Computed values

a parallel bilayer of WSi2N4 sliding from AbBcBbA BcCaCcB to AbBcBbA CaAbAaC stacking (at +4% biaxial strain, sites lettered from the bottom, anions in capitals) was studied in r2SCAN+rVV10 (remark: not checked against measurements), where its line energy of a shear domain wall in the Frenkel-Kontorova model equals 1.832 eV/nm, its tensile domain wall energy (Frenkel-Kontorova model) equals 2.913 eV/nm and its tensile domain wall thickness in the FK model equals 9.90 nm.
Within LDA, antiparallel CdI2-type CaBr2 bilayer, sliding path from AbC AcB stacking to AbC BaC stacking (stacking sequence read from the bottom up, capital letters denote anions) (remark: not checked against measurements) is found to have a line energy of a shear domain wall in the Frenkel-Kontorova model of 0.394 eV/nm, a tensile domain wall energy (Frenkel-Kontorova model) of 0.619 eV/nm and a tensile domain wall thickness in the FK model of 4.52 nm.
Within rev-vdW-DF2, a parallel GaTe bilayer (GaSe prototype) translating from AbbA BccB to AbbA CaaC stacking (stacking sequence read from the bottom up, capital letters denote anions) (remark: not checked against measurements; sensitive to the choice of valence shells) is found to have a line energy of a shear domain wall in the Frenkel-Kontorova model of 0.702 eV/nm, a tensile domain wall energy (Frenkel-Kontorova model) of 1.123 eV/nm and a tensile domain wall thickness in the FK model of 6.12 nm.
Within optB86b-vdW, antiparallel CdI2-type ZnI2 bilayer, sliding path from AbC AcB stacking to AbC BaC stacking (stacking sequence read from the bottom up, capital letters denote anions) (remark: not checked against measurements; sensitive to the choice of valence shells) is found to have a line energy of a shear domain wall in the Frenkel-Kontorova model of 0.422 eV/nm, a tensile domain wall energy (Frenkel-Kontorova model) of 0.768 eV/nm and a tensile domain wall thickness in the FK model of 5.22 nm.